Simulation summary

formula & symmetry & case & experiment & method & remark & result \\
\hline
BaSrTi2O6 & P4/mmm & - & - & GGA-PBEsol & - & ΔH$_f$ -3.2 eV per atom \\
Pb1 S2 Sn1(010) slab & Amm2 & 4.1 Å film & bulk Pb1 S2 Sn1 (Pnma): optical gap 1.05 eV & HSE06@PBE & - & theoretical band-gap energy 2.1 eV \\
GeSe (germanium(II) selenide) & - & two-dimensional structure & - & HSEsol & - & ionization energy 4.5 eV \\
matlockite (PbFCl) & - & neutral H$_{i}$ center, 24-atom cell, from the pure elements & - & r²SCAN & doubtful: it includes the strain energy of another functional's geometry & defect formation energy 3.0 eV \\
Cl2 Cs1 Rb1 & P4/mmm & - & - & GGA-PBEsol & - & theoretical band-gap energy 4.7 eV \\
Ge3 Si1 & P-1 & - & - & HSE06@PBE & - & theoretical widest band gap in the vicinity of the Fermi level 0.990 eV; theoretical E$_{LUMO}$ − E$_{HOMO}$ 0.990 eV \\
Te8 W1 Zr1(110) slab & P422 & 13.7 Å film & - & GGA-PBE & doubtful: it includes the strain energy of another functional's geometry & surface formation energy 0.2 J/m² \\
Al2 As1 In1 P2 & P3m1 & - & - & PBEsol+D3 & - & conduction-band effective mass 0.34 m_e \\
Sc3Ga2N5 & R-3m & - & - & DFT-LDA & - & maximum zone-centre phonon frequency ω$_{max}$ of the modelled cell 681.2 cm⁻¹ \\
Ag4Cu4Zn3Cd & Pmm2 & - & - & GGA-PBEsol & - & theoretical band-gap energy 0.0 eV \\
Pt2Mo-type VNi2 & Immm & - & - & SevenNet-l3i5 (machine-learned potential) & - & ΔH$_f$ -0.3 eV per atom \\
Ni1 Ru3 & Pm-3m & - & - & GGA-PBEsol & - & atomic volume 13 Å³/atom \\